First-principles data

Formula & Space group & Case & Functional & Result \\
\hline
rutile TiO2 & - & - & HSEsol & median optical transition energy E_med 6.643 eV \\
tin selenide (SnSe2) & I-42d & - & r2SCAN & median optical transition energy E_med 4.878 eV \\
Cs2LaScCd2S6 & C2/m & 1 + 1 superlattice & WC & median optical transition energy E_med 5.340 eV \\
calcium bismuth oxide (CaBi2O4) & C2/m & - & HSE06+BSE & median optical transition energy E_med 6.016 eV \\
Be4CoAl intermetallic & F-43m & - & PBEsol & median optical transition energy E_med 2.258 eV; ν_VRH 0.111; aggregate compressional wave velocity V_P 9.897 km/s; aggregate shear-wave velocity V_S 6.548 km/s; Debye temperature (elastic) 1038 K \\
MgTe & Fm-3m & - & r²SCAN-L & median optical transition energy E_med 4.675 eV \\
AuO & C2/m & - & rev-vdW-DF2 & median optical transition energy E_med 1.592 eV \\
KScO2 & P63/mmc & - & PBEsol & median optical transition energy E_med 8.253 eV \\
ordered Mg0.75Zn0.25Se0.5S0.5 & Pm & 2 + 2 superlattice & HSE03 & median optical transition energy E_med 7.294 eV \\
ordered Sc0.5In0.5N & Cmmm & 1 + 1 superlattice & r2SCAN & median optical transition energy E_med 6.012 eV \\
ordered Na0.5Li0.5ScS2 & P3m1 & 1 + 1 superlattice & HSE06 & median optical transition energy E_med 6.444 eV \\
lanthanum selenide (La2Se3) & P21/m & - & PBEsol & median optical transition energy E_med 4.479 eV \\